DFT results

Calculations on Mo3Ru [P4/mmm, No. 123] with LDA yield a volume of 14.6 Å³/atom.